Task: estimate the r²SCAN result for BaNi<sub>2</sub>Al (space group Pmmn, orthorhombic).
Answer: V<sub>zz</sub> at the Ba nucleus -15.8 ×10²¹ V/m², electric field gradient asymmetry η at the barium nucleus 0.30, modulus of the barium nuclear quadrupole coupling e²Qq/h 90.2 MHz, Ba NQR frequency ν<sub>NQR</sub> (highest line) 45.8 MHz, V<sub>zz</sub> at the Ni nucleus 4.49 ×10²¹ V/m² and electric field gradient asymmetry η at the nickel nucleus 0.51

Q: What does r²SCAN give for Ba<sub>4</sub>Bi<sub>3</sub>ScO<sub>12</sub> (space group Im-3m, cubic)?
A: The imaginary part of the dielectric constant due to interband transitions at 3 eV is 1.7 and the imaginary part of the dielectric constant due to interband transitions at 5 eV is 3.4.

Task: estimate the r²SCAN result for Nd(S2O7)(HSO4) (space group P21/c).
Answer: ⟨q<sub>Bader</sub>⟩(Nd) 2.45 e, ⟨q<sub>Bader</sub>⟩(H) 0.68 e, ⟨q<sub>Bader</sub>⟩(S) 4.06 e and ⟨q<sub>Bader</sub>⟩(O) -1.39 e

Task: estimate the r²SCAN+rVV10 result for BaSnSeS (space group P63mc).
Answer: calculated smallest direct gap 1.21 eV and calculated band gap in the presence of spin-orbit coupling 0.80 eV

Q: What does r²SCAN give for BaLa<sub>2</sub>In<sub>2</sub>S<sub>7</sub> (space group Pbam, orthorhombic)?
A: The m<sub>e</sub>* along c is 0.24 mₑ, the m<sub>e</sub>*[010] is 0.29 mₑ and the electron effective mass along the a axis is 0.34 mₑ.

Task: estimate the r²SCAN+rVV10 result for DySc2In3Te6 (space group C2/m) (remark: 4f levels left out).
Answer: calculated bandgap energy 0.0 eV

Task: estimate the r²SCAN+U result for RbMnVO<sub>4</sub> (space group P6<sub>3</sub>, hexagonal).
Answer: energy above the hull (EAH) 0.0 meV atom⁻¹ and theoretical density 3.42 g cm⁻³

Q: What does r²SCAN give for Sc<sub>2</sub>Cu<sub>2</sub>In (space group P4/mbm, tetragonal)?
A: The dip position in the reflection spectrum is 580 nm and the reflectance at the dip minimum is 47 %.